DFT results

Crystal & Space group & Case & Method & Remark & Result \\
\hline
alpha-quartz SiO2 & P3221 & N on O's site next to interstitial Li, net spin 1 μB at charge +1 and 0 μB at charge 0 & DD-r2SCAN & such barriers missed their lab check, and real ones can be far lower & classical capture barrier from the configuration-coordinate curves (hole capture at charge 0) 1.47 eV; Marcus capture barrier (hole capture at charge 0) 1.25 eV \\
zincblende Si0.5Ge0.5 & - & F_i-v_Si complex, ordered alloy, total magnetic moment 1 μB for q = 0 and 2 μB for q = -1 & DFT (r2SCAN) & the same atoms are lower as another defect; the spin is unsure; from an extrapolated curve; such barriers missed their lab check, and real ones can be far lower & classical capture barrier from the configuration-coordinate curves (hole capture at charge -1) 0.38 eV \\